Simulation summary

compound	system	method	remark	core-level C 1s binding-energy shift (relative to C bonded to 3 C in gaseous benzaldehyde) [eV]
amorphous SiO2 with 4.1 OH per nm²	C atom (in C7H6O; bonded to 3 C) of reacted benzaldehyde (inserted into a surface Si-O bond), coverage 0.69 per nm²	PBEsol ΔSCF on r²SCAN+rVV10 geometries	not checked against measurements; one small patch, and a learned potential made the glass; the surface is metastable, as it has a lower form; other products may be lower	-0.56